{"compound": "Au6 Bi2 Ge1", "space_group": "P-3m1", "system": "(0001) facet, 5.8 Å film", "method": "PBEsol", "remark": "doubtful", "density of states within about 0.2 eV of the Fermi level [states/eV per atom]": 0.378}
{"compound": "Al6 Cu1 Ni1 Pt2", "space_group": "P3m1", "method": "HSE03", "density of states within about 0.2 eV of the Fermi level [states/eV per atom]": 0.173}